First-principles data

We ran DFT-PBEsol on CsSnSb (cesium tin antimonide) (C2/m, #12) and found that its density of states within about 0.2 eV of the Fermi level is 0.141 states/eV per atom, its shear modulus (Hill average) is 7.44 GPa, its Young's modulus (Hill average) is 19.38 GPa, its Poisson's ratio (Hill average) is 0.302, its longitudinal speed of sound in a polycrystal is 2.237 km/s and its transverse speed of sound in a polycrystal is 1.193 km/s.

We ran WC on the (100) facet of intermetallic Mg2YAu2 (I4/mmm, #139) (8.1-Å-thick slab) (remark: doubtful) and found that its density of states within about 0.2 eV of the Fermi level is 0.558 states/eV per atom.

We ran DFT-PBEsol on the (10-10) facet of Mo2GaC MAX phase (P6_3/mmc, #194) (5.3-Å-thick slab) and found that its density of states within about 0.2 eV of the Fermi level is 1.025 states/eV per atom.

We ran DFT (r2SCAN) on the (110) facet of L21 GdPd2In (9.5-Å-thick slab) and found that its density of states within about 0.2 eV of the Fermi level is 0.524 states/eV per atom, its spin polarisation near the Fermi level is 4.04 % and its largest spin moment on one atom is 6.848 μB.

When Fe5As (iron arsenide) (Cmmm, #65) is calculated with BEEF-vdW, the density of states within about 0.2 eV of the Fermi level is 0.885 states/eV per atom, the spin polarisation near the Fermi level is -4.09 % and the largest spin moment on one atom is 2.373 μB.

When the (10-11) facet of intermetallic Ir2Cu3 (R-3m, #166) (4.6-Å-thick slab) is calculated with hybrid DFT (HSE06), the density of states within about 0.2 eV of the Fermi level is 0.526 states/eV per atom.

We ran DFT-PBEsol on the (100) facet of intermetallic WFeIr2 (I4/mmm, #139) (3.8-Å-thick slab) and found that its density of states within about 0.2 eV of the Fermi level is 1.250 states/eV per atom, its spin polarisation near the Fermi level is -3.11 % and its largest spin moment on one atom is 2.529 μB.

When the (010) surface of La3In2Ga2 (C2/m) (10.4 Å film) is calculated with BEEF-vdW, the density of states within about 0.2 eV of the Fermi level is 1.029 states/eV per atom.

When intermetallic PdAuAgIn (I-4m2, #119) is calculated with r2SCAN+SOC, the density of states within about 0.2 eV of the Fermi level is 0.361 states/eV per atom and the mean Fermi velocity is 10.02 10⁵ m/s.

We ran r2SCAN+SOC on a 2D slab of SnSbTe3 (P2_1/m, #11) (2L) and found that its density of states within about 0.2 eV of the Fermi level is 0.475 states/eV per atom.

We ran DFT (r2SCAN) on intermetallic MgZn2 (C2/c, #15) and found that its density of states within about 0.2 eV of the Fermi level is 0.244 states/eV per atom.

When the (100) facet of intermetallic MnFeAl2 (I-4m2, #119) (3.6-Å-thick slab) is calculated with PBEsol+SOC, the density of states within about 0.2 eV of the Fermi level is 0.528 states/eV per atom, the largest spin moment on one atom is 2.568 μB and the largest orbital moment on one atom, in size is 0.018 μB.

When Ti6O (titanium oxide) (Cmmm, #65) is calculated with vdW-DF-cx, the density of states within about 0.2 eV of the Fermi level is 0.785 states/eV per atom.

We ran r2SCAN+SOC on the (110) surface of MgHf2Zr (P4mm) (6.6 Å film) and found that its density of states within about 0.2 eV of the Fermi level is 1.257 states/eV per atom.

We ran WC on intermetallic ScIrGa2 (P2_1/m, #11) and found that its density of states within about 0.2 eV of the Fermi level is 0.591 states/eV per atom.

When SrScPt2Zn (I-4m2) is calculated with OFR2, the density of states within about 0.2 eV of the Fermi level is 0.507 states/eV per atom.

When the (10-11) facet of Yb5Si3 (ytterbium silicide) (P6_3/mcm, #193) (7.1-Å-thick slab) is calculated with hybrid DFT (HSE06) (remark: doubtful: the cells may differ in a second way, such as a distortion that only some of them made, so their differences needn't come from the stated change), the density of states within about 0.2 eV of the Fermi level is 0.797 states/eV per atom.

When the (10-10) facet of Ti6N2O (P-31m, #162) (4.5-Å-thick slab) is calculated with hybrid DFT (HSE06), the density of states within about 0.2 eV of the Fermi level is 0.446 states/eV per atom.

When the (101) surface of MgSc4Ag (P4/mmm) (12.6 Å film) is calculated with DFT (r2SCAN), the density of states within about 0.2 eV of the Fermi level is 1.583 states/eV per atom.

When the (001) surface of GdRu2B2 (Fddd) (4.9 Å film) is calculated with PBEsol+U+SOC, the density of states within about 0.2 eV of the Fermi level is 0.480 states/eV per atom, the largest spin moment on one atom is 6.864 μB and the largest orbital moment on one atom, in size is 0.004 μB.

When a sheet of Bi3S4 (R-3m) (2 layers) is calculated with rVV10, the density of states within about 0.2 eV of the Fermi level is 0.337 states/eV per atom.

When a (110)-oriented film of intermetallic MgY2Au (thickness ~8 Å, Cu replacing the outermost Au atoms) is calculated with vdW-DF-cx (remark: doubtful), the density of states within about 0.2 eV of the Fermi level is 1.062 states/eV per atom.

When a (010)-oriented film of intermetallic MnFe6Al5 (approx. thickness: 12 Å, orientation: {110} (parent cubic basis), substitution: Ga for outermost Al) is calculated with DFT (LDA), the density of states within about 0.2 eV of the Fermi level is 1.181 states/eV per atom, the spin polarisation near the Fermi level is -12.52 % and the largest spin moment on one atom is 1.886 μB.

When the (10-10) surface of Sc2Co3Al (P63/mmc) (13.0 Å film) is calculated with hybrid DFT (HSE06), the density of states within about 0.2 eV of the Fermi level is 0.344 states/eV per atom, the spin polarisation near the Fermi level is 8.46 % and the largest spin moment on one atom is 1.883 μB.

We ran DFT-PBEsol on the (10-11) facet of intermetallic Ru4Co (R-3m, #166) (9.1-Å-thick slab) and found that its density of states within about 0.2 eV of the Fermi level is 1.432 states/eV per atom, its spin polarisation near the Fermi level is -3.48 % and its largest spin moment on one atom is 1.403 μB.

When intermetallic CaLa2Ag6 (P6/mmm, #191) is calculated with mBEEF, the density of states within about 0.2 eV of the Fermi level is 0.694 states/eV per atom.

We ran DFT (r2SCAN) on the (001) facet of intermetallic TiV3 (Cmcm, #63) (8.4-Å-thick slab) and found that its density of states within about 0.2 eV of the Fermi level is 1.403 states/eV per atom.

When Ti5C4O (Immm) is calculated with MS-PBEl, the density of states within about 0.2 eV of the Fermi level is 0.249 states/eV per atom.

When intermetallic Ni3Ag3Sn2 (R-3m, #166) is calculated with DFT (r2SCAN), the density of states within about 0.2 eV of the Fermi level is 0.399 states/eV per atom.

We ran DFT (r2SCAN) on the (100) facet of intermetallic Pd4Au3In2 (C2/m, #12) (8.3-Å-thick slab) and found that its density of states within about 0.2 eV of the Fermi level is 0.439 states/eV per atom.

When the (10-10) surface of Mg4NiAu2 (R-3m) (6.4 Å film) is calculated with r2SCAN+rVV10, the density of states within about 0.2 eV of the Fermi level is 0.429 states/eV per atom.

When the (110) surface of HfTaMn2 (P4/mmm) (4.3 Å film) is calculated with DFT (LDA), the density of states within about 0.2 eV of the Fermi level is 1.332 states/eV per atom, the spin polarisation near the Fermi level is -41.99 % and the largest spin moment on one atom is 1.461 μB.